Simulation summary

With DFT (PBEsol), we obtain for a (1 1 0)-oriented surface of SnLi2K2Te4 [#42] (4.3 Å slab) an electron affinity of 3.75 eV.